Within harmonic transition-state theory on r²SCAN+rVV10//rev-vdW-DF2, Co–ring bond cleavage in Co(cyclo[CCHCHCHCH])(CO)2* on Co(0001) to give adsorbed Co(CO)2 and adsorbed cyclo[CCHCHCHCH] (remark: the same calculation in rev-vdW-DF2 missed its lab check on barriers; a ligand is bound by another atom than usual; its magnetic state may differ from rev-vdW-DF2's; an adsorbate's ring lies on the surface, and has nearly left its metal) is found to have a log10(k_1/s⁻¹), forward step, T = 200 °C of 3.6, a log10(k_1/s⁻¹), forward step, T = 300 °C of 5.2 and a log10(k_1/s⁻¹), forward step, T = 400 °C of 6.3.

Within harmonic transition-state theory on RPBE//rev-vdW-DF2, Cl abstraction by adsorbed Al(CH3CH(CH2)CH3)3 from CuCl* to form Al(CH3CH(CH2)CH3)3Cl* and Cu* over θ phase CuAl2(101) terminated by Al and Cu (remark: only an estimate, as no saddle converged) is found to have a log10 of the forward rate constant in s⁻¹ at 200 °C, per site at unit coverages of 5.5, a log10 of the forward rate constant in s⁻¹ at 300 °C, per site at unit coverages of 6.6, a log10 of the forward rate constant in s⁻¹ at 400 °C, per site at unit coverages of 7.4 and a log10 of the reverse reaction rate per site in s⁻¹ at unit coverages and 300 °C of 5.5.

Within harmonic transition-state theory on optB88-vdW//rev-vdW-DF2, the elementary step Ir(cyclo[CH2CHCHCHCHCH])(EtCp)(ads) → Ir(EtCp)(ads) + cyclo[CH2CHCHCHCHCH](ads) on Ir(111) (remark: the same calculation in rev-vdW-DF2 missed its lab check on barriers; an adsorbate's ring lies on the surface, and has nearly left its metal) is found to have a log10(k_1/s⁻¹), forward step, T = 200 °C of 6.7, a log10(k_1/s⁻¹), forward step, T = 300 °C of 7.8 and a log10(k_1/s⁻¹), forward step, T = 400 °C of 8.6.

the reaction cyclo[CCHCHCHCH]* → CHCHCHCHC* on Si-terminated hexagonal MoSi2(10-11) was studied in harmonic transition-state theory on optB88-vdW//rev-vdW-DF2 (remark: the same calculation in rev-vdW-DF2 missed its lab check on barriers), where its log10(k_1/s⁻¹), forward step, T = 200 °C equals 0.5, its log10(k_1/s⁻¹), forward step, T = 300 °C equals 2.7, its log10(k_1/s⁻¹), forward step, T = 400 °C equals 4.2 and its log10 of the reverse rate constant in s⁻¹ at 300 °C equals 0.4.

Within harmonic transition-state theory on RPBE//rev-vdW-DF2, the reaction Si2H6* → 2 SiH3* on Co/Si-terminated CoSi(100) precovered with 2.6 acac per nm² (1.56 nm² cell, acac: acetylacetonate) (remark: the surface itself rearranges; the layer rearranges into a higher form than its reference, and a lower one may exist; it may split as it lands; the barrier may be too high, as the path starts above the reactants' lowest state; the reactant is unbound in this method, so this means little) is found to have a log10(k_1/s⁻¹), forward step, T = 200 °C of 5.0, a log10(k_1/s⁻¹), forward step, T = 300 °C of 6.4 and a log10(k_1/s⁻¹), forward step, T = 400 °C of 7.4.

the step in which adsorbed CHCHCCH and adsorbed O react to give adsorbed CHCCHC and adsorbed OH on Rh(100) was studied in harmonic transition-state theory on optB88-vdW//rev-vdW-DF2 (remark: the same calculation in rev-vdW-DF2 missed its lab check on barriers), where its log10 of the forward rate constant in s⁻¹ at 200 °C, per site at unit coverages equals 0.9, its log10 of the forward rate constant in s⁻¹ at 300 °C, per site at unit coverages equals 3.0, its log10 of the forward rate constant in s⁻¹ at 400 °C, per site at unit coverages equals 4.4 and its log10 of the reverse reaction rate per site in s⁻¹ at unit coverages and 300 °C equals 4.1.

Within harmonic transition-state theory on r²SCAN+rVV10//rev-vdW-DF2, the reaction Ni(CH3CH(CH3)NCHCHNC(CH3)CH3)* → Ni* + CH3CH(CH3)NCHCHNC(CH3)CH3* on Ni/Si-terminated NiSi(010) (axes b < a < c) (remark: the same calculation in rev-vdW-DF2 missed its lab check on barriers; only an estimate, as no saddle converged) is found to have a log10(k_1/s⁻¹), forward step, T = 200 °C of -0.3, a log10(k_1/s⁻¹), forward step, T = 300 °C of 2.1, a log10(k_1/s⁻¹), forward step, T = 400 °C of 3.7 and a log10 of the reverse reaction rate per site in s⁻¹ at unit coverages and 300 °C of 0.0.

Within harmonic transition-state theory on r²SCAN+rVV10//rev-vdW-DF2, the reaction RuH(PF3)4* → Ru(PF3)4* + H* on Ru(0001) (remark: the same calculation in rev-vdW-DF2 missed its lab check on barriers; a bond is so stretched that an adsorbate may be little more than its pieces) is found to have a log10(k_1/s⁻¹), forward step, T = 200 °C of 12.5, a log10(k_1/s⁻¹), forward step, T = 300 °C of 12.6 and a log10(k_1/s⁻¹), forward step, T = 400 °C of 12.7.

the dissociation of adsorbed H2 into 2 adsorbed H on Si-terminated tetragonal WSi2(112) precovered with F at 7.2 atoms/nm² (supercell area of 1.24 nm²) was studied in harmonic transition-state theory on r²SCAN+rVV10//rev-vdW-DF2 (remark: the same calculation in rev-vdW-DF2 missed its lab check on clean surfaces' barriers; the surface itself rearranges; may include a further rebuilding of the surface), where its log10(k_1/s⁻¹), forward step, T = 200 °C equals 1.1, its log10(k_1/s⁻¹), forward step, T = 300 °C equals 2.7, its log10(k_1/s⁻¹), forward step, T = 400 °C equals 3.7, its log10 of the reverse reaction rate per site in s⁻¹ at unit coverages and 300 °C equals -0.9 and its common logarithm of the reaction probability per surface collision from the gas phase at 300 °C, layer blocking not included equals -9.3.

the reaction Al(CH3CH(CH2)CH3)3* → Al(CH3CH(CH2)CH3)2* + CH3CH(CH2)CH3* on Al/Sc-terminated Al3Sc(111) precovered with 2.5 (Cp) per nm² (2.03 nm² cell) was studied in harmonic transition-state theory on RPBE//rev-vdW-DF2 (remark: the surface itself rearranges; may be too fast, as any rise to the separated fragments isn't counted; the reactant is unbound in this method, so this means little), where its log10(k_1/s⁻¹), forward step, T = 200 °C equals -5.3, its log10(k_1/s⁻¹), forward step, T = 300 °C equals -2.4 and its log10(k_1/s⁻¹), forward step, T = 400 °C equals -0.5.

Within harmonic transition-state theory on RPBE//rev-vdW-DF2, the dissociation of adsorbed Ta(CH3O)4(NH) to adsorbed Ta(CH3O)4 and NH on N-terminated ε-TaN(10-11) is found to have a log10(k_1/s⁻¹), forward step, T = 200 °C of 11.3, a log10(k_1/s⁻¹), forward step, T = 300 °C of 11.7, a log10(k_1/s⁻¹), forward step, T = 400 °C of 12.0 and a log10 of the reverse reaction rate per site in s⁻¹ at unit coverages and 300 °C of 0.8.

Within harmonic transition-state theory on r²SCAN+rVV10//rev-vdW-DF2, the reaction Ru(tmm)(CO)3* → Ru(CH2C(CH)CH2)(CO)3* + H* on Al-terminated RuAl(100) precovered with 5.0 C2H5 per nm² (1.61 nm² cell, tmm: trimethylenemethane) (remark: the same calculation in rev-vdW-DF2 missed its lab check on clean surfaces' barriers; may be too fast, as any rise to the separated fragments isn't counted) is found to have a log10(k_1/s⁻¹), forward step, T = 200 °C of -12.6, a log10(k_1/s⁻¹), forward step, T = 300 °C of -8.4, a log10(k_1/s⁻¹), forward step, T = 400 °C of -5.4 and a common logarithm of the reaction probability per surface collision from the gas phase at 300 °C, layer blocking not included of -22.1.

Within harmonic transition-state theory on RPBE//rev-vdW-DF2, the reaction Ni(CH2CHCH2)2* → Ni(CH2CHCH2)(CH2CHCH)* + H* on Ni-terminated δ-Ni2Si(100) (axes b < a < c) precovered with 5.7 Cl per nm² (supercell area of 1.05 nm²) (remark: may be too fast, as any rise to the separated fragments isn't counted; the reactant is unbound in this method, so this means little) is found to have a log10(k_1/s⁻¹), forward step, T = 200 °C of 1.7, a log10(k_1/s⁻¹), forward step, T = 300 °C of 3.7 and a log10(k_1/s⁻¹), forward step, T = 400 °C of 5.1.

Within harmonic transition-state theory on r²SCAN+rVV10//rev-vdW-DF2, CH3N(CH3)CH2C(CH3)O(ads) → CH3CCH2N(CH3)CH3(ads) + O(ads) on Al-terminated NiAl(100) (remark: the same calculation in rev-vdW-DF2 missed its lab check on barriers) is found to have a log10(k_1/s⁻¹), forward step, T = 200 °C of 5.1, a log10(k_1/s⁻¹), forward step, T = 300 °C of 6.5, a log10(k_1/s⁻¹), forward step, T = 400 °C of 7.6, a log10 of the reverse reaction rate per site in s⁻¹ at unit coverages and 300 °C of -3.2 and a log₁₀ of the surface reaction probability per collision from the gas phase at 300 °C of 0.0.

Within harmonic transition-state theory on optB88-vdW//rev-vdW-DF2, the step in which adsorbed CH2CHCO and adsorbed O react to give adsorbed CHCHCO and adsorbed OH on Ni(111) (remark: the same calculation in rev-vdW-DF2 missed its lab check on barriers) is found to have a log10 of the forward rate constant in s⁻¹ at 200 °C, per site at unit coverages of 1.3, a log10 of the forward rate constant in s⁻¹ at 300 °C, per site at unit coverages of 3.4, a log10 of the forward rate constant in s⁻¹ at 400 °C, per site at unit coverages of 4.9 and a log10 of the reverse reaction rate per site in s⁻¹ at unit coverages and 300 °C of 3.5.

the reaction COH* → OH* + C* on Si-terminated ZrSi2(021) (axes c < a < b) was studied in harmonic transition-state theory on r²SCAN+rVV10//rev-vdW-DF2 (remark: the same calculation in rev-vdW-DF2 missed its lab check on barriers), where its log10(k_1/s⁻¹), forward step, T = 200 °C equals 8.5, its log10(k_1/s⁻¹), forward step, T = 300 °C equals 9.1, its log10(k_1/s⁻¹), forward step, T = 400 °C equals 9.6 and its log10 of the reverse reaction rate per site in s⁻¹ at unit coverages and 300 °C equals -9.9.

HfF4* → HfF3* + F* on Hf/N-terminated HfN(100) was studied in harmonic transition-state theory on rev-vdW-DF2 (remark: this method missed its lab check on barriers), where its log10(k_1/s⁻¹), forward step, T = 200 °C equals 0.0, its log10(k_1/s⁻¹), forward step, T = 300 °C equals 2.3, its log10(k_1/s⁻¹), forward step, T = 400 °C equals 3.9, its log10 of the reverse reaction rate per site in s⁻¹ at unit coverages and 300 °C equals 5.0 and its log₁₀ of the surface reaction probability per collision from the gas phase at 300 °C equals 0.0.

Within harmonic transition-state theory on r²SCAN+rVV10//rev-vdW-DF2, the reaction Mo(C6H6)* + O* → Mo* + cyclo[CH(O)CHCHCHCHCH]* on Mo(110) (remark: the same calculation in rev-vdW-DF2 missed its lab check on barriers; an adsorbate's ring lies on the surface, and has nearly left its metal; only an estimate, as no saddle converged) is found to have a log10 of the forward rate constant in s⁻¹ at 200 °C, per site at unit coverages of -9.1, a log10 of the forward rate constant in s⁻¹ at 300 °C, per site at unit coverages of -5.3 and a log10 of the forward rate constant in s⁻¹ at 400 °C, per site at unit coverages of -2.6.

Within harmonic transition-state theory on optB88-vdW//rev-vdW-DF2, the reaction CCCCC* → CCC* + C2* on Al/Cu-terminated η2-CuAl(001) (axes b < c < a) (remark: the same calculation in rev-vdW-DF2 missed its lab check on barriers; the barrier may be far too high, as the path may not begin at the reactant's lowest pose) is found to have a log10(k_1/s⁻¹), forward step, T = 200 °C of -6.3, a log10(k_1/s⁻¹), forward step, T = 300 °C of -3.0, a log10(k_1/s⁻¹), forward step, T = 400 °C of -0.6 and a log10 of the reverse reaction rate per site in s⁻¹ at unit coverages and 300 °C of 7.8.

the reaction SiH2I2* → SiH2I* + I* on Si-terminated CoSi2(111) precovered with 1.8 PF3 per nm² (1.12 nm² cell) was studied in harmonic transition-state theory on rev-vdW-DF2 (remark: this method missed its lab check on clean surfaces' barriers), where its log10(k_1/s⁻¹), forward step, T = 200 °C equals 6.6, its log10(k_1/s⁻¹), forward step, T = 300 °C equals 7.6, its log10(k_1/s⁻¹), forward step, T = 400 °C equals 8.3 and its log10 of the reverse reaction rate per site in s⁻¹ at unit coverages and 300 °C equals -1.9.

1,3-CHD* → cyclo[CH2CHCHCHCHCH]* + H* on the Cu(111) surface (chd: 1,3-cyclohexadiene) was studied in harmonic transition-state theory on rev-vdW-DF2 (remark: this method missed its lab check on barriers), where its log10(k_1/s⁻¹), forward step, T = 200 °C equals 6.5, its log10(k_1/s⁻¹), forward step, T = 300 °C equals 7.5, its log10(k_1/s⁻¹), forward step, T = 400 °C equals 8.3, its log10 of the reverse reaction rate per site in s⁻¹ at unit coverages and 300 °C equals 7.6 and its log₁₀ of the surface reaction probability per collision from the gas phase at 300 °C equals -3.1.

Within harmonic transition-state theory on RPBE//rev-vdW-DF2, Al(CH3)3(ads) → Al(CH3)2(ads) + CH3(ads) on Ni2Al3(10-11) with Al termination (remark: the saddle has no imaginary mode on a rigid slab) is found to have a log10(k_1/s⁻¹), forward step, T = 200 °C of 12.9, a log10(k_1/s⁻¹), forward step, T = 300 °C of 12.8, a log10(k_1/s⁻¹), forward step, T = 400 °C of 12.8, a log10 of the reverse reaction rate per site in s⁻¹ at unit coverages and 300 °C of 6.8 and a log₁₀ of the surface reaction probability per collision from the gas phase at 300 °C of -2.0.

Within harmonic transition-state theory on RPBE//rev-vdW-DF2, the reaction SiCl2I* → SiCl2* + I* on Sc/Si-terminated ScSi(010) (axes c < a < b) (remark: further bonds break past the saddle) is found to have a log10(k_1/s⁻¹), forward step, T = 200 °C of 11.5, a log10(k_1/s⁻¹), forward step, T = 300 °C of 11.6, a log10(k_1/s⁻¹), forward step, T = 400 °C of 11.8 and a log10 of the reverse reaction rate per site in s⁻¹ at unit coverages and 300 °C of 1.6.

the reaction cyclo[CCCCHCH]* → CCHCHCC* on Al-terminated D023-ZrAl3(110) was studied in harmonic transition-state theory on r²SCAN+rVV10//rev-vdW-DF2 (remark: the same calculation in rev-vdW-DF2 missed its lab check on barriers), where its log10(k_1/s⁻¹), forward step, T = 200 °C equals 3.3, its log10(k_1/s⁻¹), forward step, T = 300 °C equals 5.0, its log10(k_1/s⁻¹), forward step, T = 400 °C equals 6.2 and its log10 of the reverse rate constant in s⁻¹ at 300 °C equals 5.3.